DFT results

low-density non-crystalline InGaZnO4 (mass density 5.53 g/cm³), Zn atom (with a share of the trapped electrons; neighbours O at 1.95 Å; H at 1.67 Å; nearest metal In at 2.56 Å; 1.22 Å from the defect) at an O vacancy holding one H (charge -1; as H on metal; the missing O was bonded to 1 In and 2 Zn; nearest metals Zn at 1.2 Å, In at 1.9 Å, Zn at 2.1 Å, Ga at 3.1 Å and Zn at 3.7 Å)
functional: r2SCAN meta-GGA
remark: a learned potential made the glass; metals trap two of the electrons, and in HSE06 such forms are almost never as stable as charge +1; includes a lasting rearrangement of the glass
number of s electrons gained within the atom's sphere on introducing the defect: 0.09

a-InGaZnO (In:Ga:Zn = 1:3:2), In atom (with a share of the trapped electrons; neighbours O at 2.14 and 2.43 Å; nearest metal Ga at 3.01 Å; 2.57 Å from the defect) at interstitial H (charge -1; as a hydroxyl; nearest metals Ga at 2.4 Å, Ga at 2.4 Å, In at 2.6 Å, In at 2.6 Å and Ga at 3.0 Å)
functional: r2SCAN meta-GGA
remark: a learned potential made the glass; it may ionize in a larger cell; metals trap two of the electrons, and in HSE06 such forms are almost never as stable as charge +1
number of s electrons gained within the atom's sphere on introducing the defect: 0.47

a-InGaZnO (In:Ga:Zn = 5:1:3), In atom (with a share of the trapped electrons; neighbours O at 2.15, 2.18, 2.18 and 2.23 Å; nearest metal Ga at 2.99 Å; 2.12 Å from the defect) at an O vacancy (charge 0; the missing O was bonded to 2 In, 1 Ga and 1 Zn; nearest metals Ga at 1.8 Å, In at 2.1 Å, In at 2.1 Å, Zn at 2.5 Å and Ga at 3.5 Å)
functional: r2SCAN meta-GGA
remark: a learned potential made the glass
number of s electrons gained within the atom's sphere on introducing the defect: 0.09